Computed values

[r2SCAN meta-GGA] tetragonal Zr3Rh (I-42m): G-modulus = 18 GPa, Young's modulus E = 50 GPa
[r2SCAN meta-GGA] tetragonal V3Cu2 (I4/mmm): G-modulus = 69 GPa, Young's modulus E = 180 GPa
[r2SCAN meta-GGA] tetragonal TcAlSi (I4mm): G-modulus = 168 GPa, Young's modulus E = 396 GPa
[r2SCAN meta-GGA] trigonal Nb2W3Mo4 (P-3m1): G-modulus = 121 GPa, Young's modulus E = 315 GPa
[r2SCAN+rVV10] trigonal SrCd2Sb2 (P-3m1): G-modulus = 21 GPa, Young's modulus E = 54 GPa
[DFT-LDA] tetragonal Y2Be2SiO7 (P-42_1m): G-modulus = 98 GPa, Young's modulus E = 249 GPa
[r2SCAN meta-GGA] trigonal CaU2O6 (P-3m1): G-modulus = 64 GPa, Young's modulus E = 168 GPa
[r2SCAN meta-GGA] trigonal Mg5CdS6 (P31m): G-modulus = 20 GPa, Young's modulus E = 55 GPa
[r2SCAN meta-GGA] rhombohedral Ni2CuSi4 (R-3m): G-modulus = 67 GPa, Young's modulus E = 174 GPa
[r2SCAN+rVV10] Ca2CuAg (Amm2): G-modulus = 19 GPa, Young's modulus E = 48 GPa
[DFT (PBEsol)] CaMg7Hg8O16 (C2/m): G-modulus = 28 GPa, Young's modulus E = 76 GPa
[r2SCAN meta-GGA] orthorhombic rubidium ferrate(VI) (Pnma): G-modulus = 15 GPa, Young's modulus E = 38 GPa
[r2SCAN meta-GGA] tetragonal BaRhGe3 (I4mm): G-modulus = 42 GPa, Young's modulus E = 109 GPa
[r2SCAN meta-GGA] trigonal Zr6O (P-31m): G-modulus = 54 GPa, Young's modulus E = 141 GPa
[r2SCAN+rVV10] triclinic Hg7Cd4MoTe8S4 (P1): G-modulus = 10 GPa, Young's modulus E = 27 GPa
[r2SCAN meta-GGA] tetragonal LaCoB (P4/nmm): G-modulus = 42 GPa, Young's modulus E = 104 GPa